{"formula": "Pb4S3Se", "sg": "P2_1/m", "case": "(100) surface, 7.9 Å film", "xc": "DFT-PBEsol", "E_vac − E_VBM [eV]": 4.58}
{"formula": "BrInS2Sn", "sg": "P2_1/m", "case": "2D sheet, 2 layers", "xc": "r²SCAN+rVV10", "E_vac − E_VBM [eV]": 6.41}
{"formula": "AsRhTi", "sg": "F-43m", "case": "(110) surface, 8.2 Å film", "xc": "DFT-HSE06", "E_vac − E_VBM [eV]": 4.38}
{"formula": "Pb2STe", "sg": "R3m", "case": "(11-20) surface, 12.8 Å film", "xc": "DFT-r2SCAN", "E_vac − E_VBM [eV]": 4.83}
{"formula": "BNaO4Ti", "sg": "I-4", "case": "(100) surface, 7.4 Å film", "xc": "DFT-PBEsol", "E_vac − E_VBM [eV]": 5.18}
{"formula": "Hg2S4SeZn3", "sg": "Cm", "case": "(010) surface, 5.9 Å film", "xc": "HISS", "E_vac − E_VBM [eV]": 6.71}
{"formula": "KNaTl2O2", "sg": "Cm", "case": "(010) surface, 7.1 Å film", "xc": "r²SCAN+D3(BJ)-ATM", "E_vac − E_VBM [eV]": 3.93}
{"formula": "Al2In3Sb5", "sg": "R3m", "case": "(11-20) surface, 6.8 Å film", "xc": "DFT-PBEsol", "E_vac − E_VBM [eV]": 4.75}